Computed values

LiTiSe2 (space group P-3m1), at 4 GPa / LDA+SOC / electronic DOS in a window of about ±0.2 eV centered on the Fermi energy 0.537 states/eV per atom
Ta2Ru5Co (space group P4/mmm), +1.5% biaxial strain in the (100) plane / GGA-PBEsol / electronic DOS in a window of about ±0.2 eV centered on the Fermi energy 1.151 states/eV per atom / E(ε) − E(0) 7.119 meV/atom / average of the two in-plane principal stresses (tension taken as positive) 5.373 GPa
MnIrCoSn (space group F-43m), +2% uniaxial strain along [110] / WC / electronic DOS in a window of about ±0.2 eV centered on the Fermi energy 0.272 states/eV per atom / average v_F 5.973 10⁵ m/s / spin polarization around the Fermi energy 88.61 % / maximum atom-resolved spin moment 3.412 μB
Ag5Pd3Al (space group Imm2) / MS2 / electronic DOS in a window of about ±0.2 eV centered on the Fermi energy 0.297 states/eV per atom
HfNiGa (space group P-62m), +1.5% biaxial strain in the (0001) plane / r²SCAN / electronic DOS in a window of about ±0.2 eV centered on the Fermi energy 0.293 states/eV per atom / E(ε) − E(0) 4.920 meV/atom / average of the two in-plane principal stresses (tension taken as positive) 3.577 GPa
La2Ni4GaAl3 (space group P-4m2) / AM05 / electronic DOS in a window of about ±0.2 eV centered on the Fermi energy 0.793 states/eV per atom
Sc2Pd3Ag (space group P4mm) / rMS-RPBEl / electronic DOS in a window of about ±0.2 eV centered on the Fermi energy 0.601 states/eV per atom
HfCrN (space group P4/nmm), +2% uniaxial strain along [001] / rev-vdW-DF2 / electronic DOS in a window of about ±0.2 eV centered on the Fermi energy 0.508 states/eV per atom
RuPtCu2Al2 (space group Fmm2) / HSE / electronic DOS in a window of about ±0.2 eV centered on the Fermi energy 0.343 states/eV per atom
Pd3CoPtNi5 (space group Pm) / BEEF-vdW / electronic DOS in a window of about ±0.2 eV centered on the Fermi energy 1.369 states/eV per atom / spin polarization around the Fermi energy -70.68 % / maximum atom-resolved spin moment 1.885 μB
Hf2VS6 (space group R-3), at 3 GPa / AM05+SOC (remark: doubtful) / electronic DOS in a window of about ±0.2 eV centered on the Fermi energy 0.492 states/eV per atom
Cr5Ga2C3 (space group R-3m), at 12 GPa / r²SCAN / electronic DOS in a window of about ±0.2 eV centered on the Fermi energy 0.848 states/eV per atom
Sr2Pt4AgSb3 (space group P-4m2), -4.5% uniaxial strain along [001], other dimensions held / OFR2 (remark: doubtful) / electronic DOS in a window of about ±0.2 eV centered on the Fermi energy 0.361 states/eV per atom
Mo2S3 (space group P2_1/m), +1.5% uniaxial strain along [010] / LDA / electronic DOS in a window of about ±0.2 eV centered on the Fermi energy 0.462 states/eV per atom
W2MoCo3 (space group Pmm2), at 1.5 GPa / MS-B86bl / electronic DOS in a window of about ±0.2 eV centered on the Fermi energy 1.103 states/eV per atom
SnGeTe3 (space group P-31m), -3% biaxial strain in the (0001) plane, other dimensions held / optB88-vdW / electronic DOS in a window of about ±0.2 eV centered on the Fermi energy 0.371 states/eV per atom / E(ε) − E(0) 15.39 meV/atom / average of the two in-plane principal stresses (tension taken as positive) -2.672 GPa